DFT results

Task: estimate the RPBE//rev-vdW-DF2 result for scission of surface-bound CH2CCCHCHCHCO into surface-bound CH2CCCHCHCH and CO on Rh(211).
Answer: E_a from the adsorbed reactant 0.61 eV

Task: estimate the rev-vdW-DF2 result for the splitting of surface-bound OH into adsorbed hydrogen and oxygen atoms on Ir(211) (remark: this method missed its lab check).
Answer: E_a from the adsorbed reactant 0.95 eV

Q: What does r²SCAN+rVV10//rev-vdW-DF2 give for the reaction CHC(CH)O* → CHC(C)O* + H* on Ru(10-15) (remark: the same calculation in rev-vdW-DF2 missed its lab check)?
A: The E_a from the adsorbed reactant is 0.36 eV.

Task: estimate the rev-vdW-DF2 result for the reaction Mo(cyclo[CCHCHCHCHCH])* → Mo* + cyclo[CCHCHCHCHCH]* on Mo(110) (remark: this method missed its lab check).
Answer: E_a from the adsorbed reactant 0.58 eV

Q: What does RPBE//rev-vdW-DF2 give for the surface reaction SiCl2_ads → SiCl_ads + Cl_ads on single-crystal Cu(111)?
A: The E_a from the adsorbed reactant is 0.49 eV and the transition-state energy referenced to the vapor-phase reactant is -0.70 eV.

Q: What does RPBE//rev-vdW-DF2 give for bond cleavage in CH2NH2* yielding CHNH2* + H* on ε-TaN(10-11) terminated by N atoms?
A: The E_a from the adsorbed reactant is 0.84 eV.

Q: What does r²SCAN+rVV10//rev-vdW-DF2 give for the reaction SiI2N(CH3)2* → SiIN(CH3)2* + I* on Si-terminated C49-TiSi2(021) (axes a < c < b) (remark: the same calculation in rev-vdW-DF2 missed its lab check)?
A: The E_a from the adsorbed reactant is 0.23 eV.

Q: What does rev-vdW-DF2 give for the reaction Mo(N(CH3)2)2* → Mo(CH3NCH2)(N(CH3)2)* + H* on Si-terminated hexagonal MoSi2(10-11) (remark: this method missed its lab check; the barrier may be too low, as DFT didn't follow the whole path)?
A: The E_a from the adsorbed reactant is 0.88 eV.

Q: What does r²SCAN+rVV10//rev-vdW-DF2 give for the reaction CH3OH* → CH3O* + H* on Al/Rh-terminated RhAl(110) (remark: the same calculation in rev-vdW-DF2 missed its lab check)?
A: The E_a from the adsorbed reactant is 0.54 eV and the transition-state energy referenced to the vapor-phase reactant is -0.23 eV.